[PBEsol+DMFT] Li2CrO2F in P-3m1, neutral F vacancy, 24-atom cell (remark: not the ground state): largest local d moment surviving at long times in the paramagnet = 2.890 Bohr magnetons, maximum equal-time d-shell moment = 3.024 Bohr magnetons